Ca3MgAsSe2Cl (Immm, No. 71) by PBEsol -> ε∞ (isotropic average) 6.606, long-wavelength refractive index n∞ averaged over polarisation directions 2.570